First-principles data

Calculations on Ca8BiAsTe4Br2 (#21) with HSE06 hybrid DFT yield a mean atomic volume of 31 Å³/atom. Calculations on AgAlSiO4 (#82) with DFT-LDA yield a bulk modulus of 93 GPa. With HSE06+D3(BJ), we obtain for AlGeS3 (P-31m) (on the lattice of InGeS3) a computed band-gap energy of 2.1 eV. With r²SCAN+D3(BJ), we obtain for ordered Cs0.5Rb0.5CaP (#99) (remark: doubtful: it includes the strain energy of another functional's geometry) a heat of formation of -1.0 eV per atom.